According to scalar-relativistic r2SCAN, the isolated neutral Br–Y diatomic system (lowest electronic state found, spin-unrestricted) has an expectation value of S² at a separation of 2.2 Å of 0.00.

According to r2SCAN ΔSCF on r2SCAN+rVV10 geometries, an O atom (in C9H21HfO3; bonded to C and Hf; accepting an H bond from O; one of 3 alike) of the adsorbed product of the step O-H* + Hf(OiPr)4 → O-Hf(OiPr)3* + iPrOH on α-cristobalite SiO$_{2}$ (101) with silanol number α$_{OH}$ = 4.9 nm⁻² (single silanols) (coverage 0.61 per nm²) (remark: its lab check passed, but had no case like this; the product may have lower forms) has an O 1s binding energy (referenced to the vacuum level of the adsorbate-free surface, calibrated to one measured line) of 536.65 eV, an O 1s BE shift from the substrate signal of -1.32 eV, an initial-state component of the O 1s binding energy shift with respect to the substrate line of -0.60 eV and a ΔBE_final(O 1s) vs. substrate peak of -0.72 eV.

At the PBEsol level, Ag migration by the vacancy mechanism in Al (Fm-3m) (path: the lowest for long-range travel, on Al's site, paired with a vacancy of Al) (remark: this method missed its lab check) shows a migration barrier at a hydrostatic volumetric strain of -1.5% of 0.617 eV, a migration barrier at a hydrostatic volumetric strain of +1.5% of 0.566 eV, a lowest migration barrier over all orientations under -2% biaxial strain in the (111) plane of 0.608 eV, a lowest migration barrier over all orientations under +2% biaxial strain in the (111) plane of 0.528 eV, a diffusion barrier for the most favourable orientation under uniaxial [100] loading, strain -1% of 0.583 eV and a diffusion barrier for the most favourable orientation under uniaxial [100] loading, strain +1% of 0.552 eV.

According to ωB97M(2)//PBE0-D3(BJ), the gas-phase reaction CoCl2(tmeda) + SiH4 → CoHCl(tmeda) + SiH3Cl (tmeda: tetramethylethylenediamine) (remark: not checked against measurements; oxidative addition wasn't searched) has an enthalpy of activation, ΔH‡, at T = 298 K for a single step, with separated reactants as the zero of enthalpy of 113.6 kJ/mol.

At the LDA level, wurtzite-type GaN with lutetium substituted on 16.7% of the cation sites ((0001) film at +3% biaxial strain, one quasi-random Ga40Lu8N48 cell) (remark: not checked against measurements) shows an electromechanical coupling coefficient k_t² of 12.1 %.

According to r²SCAN, O at the Σ11 (113)[1$\bar{1}$0] symmetric tilt grain boundary of fcc Ir (substituting on the most open Ir site, one solute atom per 0.86 nm²) (remark: this method missed its lab check; the solute relaxes over 1 Å off that site) has a segregation energy relative to a substitutional site in bulk Ir (negative = favorable segregation) of -0.21 eV.

At the rev-vdW-DF2 level, Al(CH3)Cp adsorbed on Al/Rh-terminated RhAl(110) shows a total net Bader charge summed over the adsorbate atoms of 0.23 e, a ΔΦ$_{ads}$ at an area of 1.01 nm² per adsorbate of -0.80 eV and a highest harmonic wavenumber of the adsorbate of 3092 cm^-1.

According to r2SCAN+rVV10, a freestanding nanosheet of polar Pmn2_1-phase HfO$_{2}$ with (010) faces and 2 cation layers (indexed on a 3.4 × 5.1 × 3.8 Å cell, bare) (remark: not checked against measurements) has an average bond length d$_{avg}$ in cation layer 1 from the surface (mean of both sides of the slab) of 2.038 Å.

According to ωB97X-D3(BJ), the gas-phase reaction WF6 + SiH3OH → W(OSiH3)F5 + HF (second reactant: a molecular model of a lone silanol, in its smallest model; surface modeled: silica) has a r(W–F) of the reacting bond in the first reactant of 1.84 Å, a MBO(W–F) for the reacting bond in the first reactant of 1.09, a net charge on the W atom in reactant 1 by Hirshfeld partitioning of 0.99 e, an internuclear distance of the reacting H–O bond in the second reactant of 0.96 Å and a Mayer bond order of the reacting H-O bond in the second reactant of 0.94.

According to LAK on r2SCAN geometries, hexagonal ZnO (P63mc) with S substituting for 2.78% of the O atoms (1.2×10²¹ cm⁻³) (periodic array of neutral dopants, at the undoped r2SCAN lattice, no spin-orbit coupling) (remark: not checked against measurements) has an impurity scattering potential for electrons (rms matrix element times cell volume) at q = 0.60 Å⁻¹ and 1.05 eV from the conduction band edge of 40 eV Å³.

According to optB88-vdW//r2SCAN+rVV10, the reaction [C4H10O3P]H* + Hf(NMe2)4 → [C4H10O3P]Hf(NMe2)3* + HNMe2 (Hf(NMe2)4 = tetrakis(dimethylamido)hafnium) at a full inhibitor layer of butylphosphonic acid (bound by BuPO3H2 → PC4H10O3* + H*; 3.8 per nm²) on bare C54-TiSi2(001) (1.57 nm² cell) (remark: not checked against measurements; other bonds change too; the slab has a lower form; the top may be a constrained point on the way into the layer) has a TS energy relative to separated reactants of -0.83 eV.

According to one-shot HSE06 on r2SCAN+rVV10 orbitals and geometries, a free-standing (011) slab of polar orthorhombic (Pca21) Hf$_{0.5}$Zr$_{0.5}$O$_{2}$ with 8 cation layers (polar axis c, Hf and Zr in alternate planes, at -1.5% biaxial strain, bare, faces named by its polarization as cut) (remark: not checked against measurements; the film left that phase as it relaxed, and what it became depends on the search) has a surface excess energy per unit area, averaged over both sides and referenced to the equally strained crystal of 1.207 J/m^2 and a formation energy from unstrained monoclinic (P21/c) bulk of 426.2 meV per cation.

According to HSE06, a Cr atom occupying a Ga lattice site in GaN (in its lowest form at each charge) (remark: not checked against measurements) has a relaxation volume of the defect with charge -1, electron chemical potential at the VBM of 4.3 Å3, a relaxation volume for q = -1, E$_{F}$ at the CBM of -1.8 Å3, a biaxial strain coefficient of the formation energy ((001) plane, tensile strain positive) in charge state -1, Fermi energy at the valence-band maximum of -92 meV/% and a slope of defect formation energy vs. tensile strain, uniaxial stress along [100], charge -1, Fermi level at the valence band edge of -31 meV/%.

At the r²SCAN level, a freestanding 2.35-nm-thick (10$\bar{1}$0)-oriented thin film of Ru (P6$_{3}$/mmc, No. 194) (20 atomic layers, both faces Ru-terminated and cut 0.78 Å above the next layer) (remark: magnetic here, unlike the bulk, perhaps spuriously; functionals differ widely on its moments) shows a maximum atomic magnetic moment of 0.45 Bohr magnetons, an algebraically smallest magnetic moment on any atom (largest moment defined as positive) of -0.45 Bohr magnetons and a summed site magnetic moments Σm_i per 20-atom cell of 0.00 Bohr magnetons.

According to LAK ΔSCF on r2SCAN geometries, an O atom (neighbours Ga at 1.77 Å (which has 4 O), Ga at 1.89 Å (5 O), Ga at 1.96 Å (3 O); 3.34 Å from the defect) at an O vacancy holding one H (charge -1; as H on metal; the missing O was bonded to 3 Ga; nearest metals Ga at 1.7 Å, Ga at 1.9 Å, Ga at 2.3 Å, Ga at 3.4 Å and Ga at 3.6 Å) in amorphous-phase Ga$_{2}$O$_{3}$ (remark: not checked against measurements; a learned potential made the glass; metals trap two of the electrons, and in HSE06 such forms are almost never as stable as charge +1; without the cell's charged background, about 0.2 eV higher per unit of positive charge) has an O 1s core-level binding energy shift relative to the O average in the defect-free film of -0.86 eV.

At the r2SCAN+rVV10 level, Cl/Co(0001) (single adatom) (remark: not checked against measurements) shows an adatom adsorption energy E$_{ads}$ (gas-phase atom as zero, negative if bound) of -3.992 eV.

At the transition-state theory on PBE0-D3(BJ) with Lindemann falloff level, the gas-phase reaction SiH3OH → SiHOH + H2 (remark: the same calculation in ωB97M-V missed its lab check on main-group rates) shows a log10(k$_{uni}$/s⁻¹) at 300 °C, 100 Pa N$_{2}$ buffer gas of -10.1.

According to r2SCAN+rVV10, the band of the symmetric N-H stretch of weakly hydrogen-bonded NH2 bonded to Si (one mode per cell) on amorphous Si$_{3}$N$_{4}$ with surface NH$_{2}$ (4.3 nm⁻²) and NH (4.3 nm⁻²) (1.2 nm² cell) (remark: one small patch, and a learned potential made the glass) has a d$_{avg}$ of the bonds involved in the stretching mode of 1.017 Å, a bond-parallel Cartesian force constant k$_{∥}$ between the two bonded atoms of 39.8 eV/Å² and a HB length (H...N) of 2.34 Å.

According to r2SCAN+rVV10, wurtzite-type AlN with dysprosium substituted on 25% of the cation sites (stress-free, one quasi-random Al36Dy12N48 cell) has a basal-plane static dielectric constant at fixed strain of 9.76 and an ε$_{33}$^S (static) of 12.22.

According to LAK on r2SCAN geometries, an O atom (bonded to 2 Ga and 1 Zn; 3.79 Å from the defect) at an O vacancy (charge +2; the missing O was bonded to 1 In, 1 Ga and 1 Zn; nearest metals Zn at 2.4 Å, In at 2.5 Å, Ga at 2.7 Å, Zn at 3.0 Å and In at 3.2 Å) in low-density amorphous structure of InGaZnO$_{4}$ at 5.53 grams per cubic centimetre (remark: such values missed their lab check; a learned potential made the glass) has a ¹⁷O quadrupolar coupling constant C_Q of 5.12 MHz.

At the r2SCAN + Boltzmann transport with electron-phonon scattering level, LaSn (Cmcm, No. 63) (axes c < a < b) (remark: this method missed its lab check) shows a ρ$_{ph}$ along the a axis at 295 K of 191 uOhm cm, a ρ$_{b}$(295 K), phonon-limited of 82.7 uOhm cm, an electrical resistivity due to phonon scattering at 295 K, current along c of 33.9 uOhm cm, an electron-phonon resistivity ρ$_{e}$-ph at 295 K (inverse of the orientationally averaged conductivity) of 64.1 uOhm cm and a λ$_{mfp}$ at 295 K, from ρλ/ρ$_{e}$-ph of 4.08 nm.

According to r2SCAN+rVV10, rutile-type TiO$_{2}$ with 1 substitutional Mg on the Ti sublattice and 1 vacancy on the O sublattice per 8-formula-unit cell (lowest arrangement found, (110) film clamped to the lattice of IrO2, space group Cm) (remark: not checked against measurements; for one orientation of the dopants) has an O character of the VBM of 0.99, a proportion of the conduction band edge derived from titanium states of 0.92 and a proportion of the conduction band edge derived from oxygen states of 0.08.

At the ωB97X-D3(BJ) level, gaseous AlCl3(PH3)⁻ (doublet, anion of: trichloro(phosphine)aluminium) shows a shortest Al–Cl bond length (central atom to ligand) of 2.166 Å, a longest Al–Cl distance from the central atom to a ligand of 2.176 Å, a distance between the aluminum and phosphorus atoms of 2.472 Å, a min ∠Cl-Al-Cl of 109 °, a θ$_{max}$(Cl–Al–Cl) of 110 ° and a min ∠Cl-Al-P of 106 °.

According to ωB97M-V//ωB97X-D3(BJ), gaseous PtHMe3 (name: hydridotrimethylplatinum) has a C 2p weight in the hole orbital created by vertical ionization of 48 %, a H 1s weight in the hole orbital created by vertical ionization of 39 %, a C 2s weight in the hole orbital created by vertical ionization of 4 % and an rms radius of the hole orbital for vertical ionization of 2.0 Å.

At the rev-vdW-DF2 level, the band of the O-H stretch of weakly hydrogen-bonded OH bonded to two Al (mixed with the O-H stretch of hydrogen-bonded OH bonded to two Al; one mode per cell) at the reacting site after the step O-H* + SiMe3Cl → O-SiMe3* + HCl on hydroxylated α-Al2O3(0001), with 15.3 bridging OH per nm² (1.4 nm² cell) (remark: the product may have lower forms) shows a d$_{avg}$ of the bonds involved in the stretching mode of 0.969 Å.

According to r²SCAN, a Pd atom occupying an In lattice site in cubic In$_{2}$O$_{3}$ (S6-symmetric In site, charge +1) has an on-site force constant of Pd along the softest direction of 28.9 eV/Å², an on-site force constant of Pd along the intermediate principal axis of 35.3 eV/Å² and a largest eigenvalue of the on-site force-constant matrix of Pd of 35.3 eV/Å².

According to rev-vdW-DF2, the reaction Al(N(CH3)2)(acac)* → Al(N(CH3)2)* + acac* on Al-terminated θ-CuAl2(001) (acac: acetylacetonate) (remark: this method missed its lab check; DFT didn't follow the whole path) has a transition-state energy relative to the adsorbed reactant of 0.95 eV.

At the PBEsol (partly with r2SCAN force constants) + T-matrix and Boltzmann transport level, a P atom occupying a C lattice site in 3C-SiC (F$\bar{4}$3m, No. 216) (charge +1, no free-carrier scattering) (remark: the same calculation in r2SCAN missed its lab check on dopants that give free carriers; the defect's scattering is probably a little low; may not be converged in the phonon mesh) shows a defect density required to reduce the lattice thermal conductivity by 10% at 300 K of 9.8e+18 cm^-3 and a defect density required to reduce the lattice thermal conductivity by 50% at 300 K of 2.4e+20 cm^-3.

According to r2SCAN+rVV10, Zn and Hf co-doped wurtzite AlN (8.33% and 8.33% of cation sites, respectively) ((0001) film at -1% biaxial strain, one quasi-random Al40Zn4Hf4N48 cell) has a mass density of 4.411 g/cm^3, an effective polar phonon frequency perpendicular to c of 649 cm^-1 and an effective polar optical phonon frequency parallel to the c axis of 546 cm^-1.

At the HSE06 on r2SCAN geometries level, an O atom (bonded to 3 In and 1 Ga; 3.25 Å from the defect) at interstitial H (charge +1; as a hydroxyl; nearest metals In at 2.4 Å, Ga at 2.6 Å, In at 2.7 Å, In at 2.9 Å and Ga at 3.2 Å) in amorphous oxide of In and Ga in the atomic ratio 3:1 (remark: such values missed their lab check; a learned potential made the glass) shows a ¹⁷O quadrupolar coupling constant C_Q of -1.94 MHz.

At the r2SCAN+rVV10 level, H2O2 adsorbed on bare InP(110) (coverage 0.68 per nm², intact) (remark: at best metastable, as a reacted form is lower in r2SCAN+rVV10) shows a q$_{ads}$ (Bader, net) of -0.07 e and an adsorption-induced vacuum level shift of 0.14 eV.

At the r²SCAN level, an O vacancy plus added SH near the interface between amorphous HfO$_{2}$ and the amorphous In$_{2}$O$_{3}$ beneath it (0.6 Å into the amorphous In2O3 from interface 1) (remark: one site in one model; the passivant doesn't stay bonded at the defect; not checked against measurements) shows a binding energy (positive if bound) relative to a free SH radical, charge +1 before and after of 2.93 eV.